{"compound": "S vacancy near the a-SiO2/monolayer-MoS2 interface", "system": "depth 1.5 Å in the MoS2 monolayer from interface 2, 3 Mo neighbours", "method": "HSE06+D3(BJ)", "remark": "one site in one model; the defect moves or rebonds away from this site; a broken-symmetry spin state; this method missed its lab check", "isotropic hyperfine coupling constant A_iso of the 95Mo nucleus with the most spin density, charge state -1 [MHz]": 39.4}